Computed values

According to r2SCAN meta-GGA, amorphous TaN with one Ta atom replaced by Ti (mean over sites) (remark: a learned potential made the glass) has a Ti Bader charge of 1.64 e, an atoms-in-molecules (AIM) volume of Ti of 9.0 Å^3, a magnetic moment on Ti of 0.0 μ_B and a NN distance around Ti of 2.02 angstrom.
According to r2SCAN+rVV10, the etch step (*Si)(*SiH)2SiH + HCl(g) → (*Si)(*SiH)2SiCl + H2(g) (HCl replacing H) on H-terminated Si(110) (one H per surface Si atom) (1.25 nm² cell) (remark: its k-points omit Γ, so the gap may be too wide) has a lowest unoccupied energy level of the slab relative to vacuum after the reaction step and removal of any gaseous product of -3.39 eV.
At the HSE06 ΔSCF on r2SCAN geometries level, an In atom (with a share of the trapped electrons; neighbours O at 2.16, 2.18 and 2.19 Å; nearest metal Ga at 3.07 Å; 2.86 Å from the defect) at interstitial H (charge -1; as a hydroxyl; nearest metals Zn at 2.4 Å, In at 2.7 Å, Zn at 2.8 Å, In at 2.9 Å and In at 2.9 Å) in low-density a-InGaZnO₄ (ρ = 5.24 g/cm³) (remark: not checked against measurements; a learned potential made the glass; it may ionize in a larger cell; metals trap two of the electrons, and in HSE06 such forms are almost never as stable as charge +1; without the cell's charged background, about 0.2 eV higher per unit of positive charge) shows an In 3d BE shift vs. mean In BE of the defect-free film of -1.51 eV.
At the r2SCAN+rVV10 level, an anatase TiO₂ supercell of 16 formula units with 2 Ti replaced by Bi and 1 O vacancy (lowest arrangement found, stress-free, space group P-1) (remark: not checked against measurements; the anatase cell is partly reconstructed) shows a smallest unit-cell parameter of 3.747 angstrom, a length of the second-longest cell vector of 3.833 angstrom, a longest unit-cell edge of 9.975 angstrom, a Vf.u. of 35.79 Å^3 and a maximum atomic displacement from ideal positions of 1.24 angstrom.
According to HSE06 hybrid DFT, a chromium-for-gallium substitution (Cr_Ga) in GaN (gallium nitride) (remark: this method missed its lab check on levels) has a ZPL position for hole capture by a center of charge 0 of 2.02 eV, a reorganization energy for hole capture by the q = 0 defect of 0.72 eV, a mean energy of the phonons coupled to hole capture by a centre of charge 0 of 76 meV, a lower bound on the HR factor for hole capture at charge 0 of 9.5, a classical barrier ΔEb for non-radiative hole capture in the 0 charge state of 0.58 eV and an emission peak energy for radiative hole capture in charge state 0 of 1.30 eV.
According to HSE06-D3(BJ)//r2SCAN+rVV10, the etch step (*Ge)2(*GeH)GeF + HF(g) + NH3(g) → (*Ge)(*GeH)GeF2 + *GeH + NH3(g) (HF breaking the Ge-Ge back bond, with NH3 as the proton's relay) on Ge(100)-(2×1), with one H on each dimer atom (1.28 nm² cell) (remark: r2SCAN+rVV10 missed its lab check on barriers; a higher saddle may lie on the way; the saddle covers only a later part of the step; the saddle covers only part of the step) has a transition-state energy relative to the adsorbed products of 0.65 eV.
At the B3LYP-D4/C-PCM with no outer waters level, the dication [In(C₂H₃O₂)(H₂O)₅]²⁺ in water (octahedral, singlet, ligand bound by 1 carboxyl O; ligand, in any protonation state: acetate) shows an In–O(carboxyl) bond length of 2.124 angstrom, a r_min(In–O_water) of 2.194 angstrom and a length of the longest indium–water bond of 2.226 angstrom.
At the RPBE//rev-vdW-DF2 level, the SiI₂CH₃* → CH₃* + SiI₂* step on the Si-terminated ZrSi₂(021) slab (bulk axes ordered c < a < b) (remark: not checked against measurements) shows an energy of reaction with all species adsorbed separately of -0.34 eV.
At the r2SCAN+rVV10 level, the reaction Ru(chd)(CO)3 → RuC9H8O3(NH2)* (in which the surface's Si-N bond parts, with what it took from the surface in brackets; Ru(chd)(CO)3 = tricarbonyl(1,3-cyclohexadiene)ruthenium) at a full inhibitor layer of acetylacetone (enol) (bound by Hacac + NH2* → C5H7O2* + NH3; 3.4 per nm²), less one molecule per cell, on amorphous Si₃N₄ with 4.3 NH₂ and 4.3 NH per 100 Å² of surface (1.16 nm² cell) (remark: not checked against measurements; its edge-sharing tetrahedra may be unusually reactive; one patch of a glass that a learned potential made; the slab has a lower form) shows a final-state energy with products adsorbed, relative to reactants at infinite separation of 0.29 eV.
At the r2SCAN meta-GGA level, amorphous SiO₂ with one added In atom (charge 0, mean over cells' lowest sites) (remark: this method missed its lab check; a learned potential made the glass) shows a NN distance around In of 3.06 angstrom.
According to RPBE ΔSCF on r2SCAN+rVV10 geometries, a C atom (bonded to 3 H and C) of intact adsorbed BuSH on bare Ru(0001) (coverage 0.99 per nm²) (remark: its lab check passed, but had no case like this; at best metastable, as a reacted form is lower; the hole is probably overscreened in this small cell) has a BE(C 1s) relative to the Fermi edge with single-line experimental calibration of 284.82 eV.
According to HSE06 hybrid DFT, wurtzite Al0.83Sc0.17N with Y on 12.5% of the cation sites (stress-free, one quasi-random Al34Sc8Y6N48 cell) has a longitudinal bulk acoustic wave velocity along the c axis, open circuit of 8.66 km s⁻¹.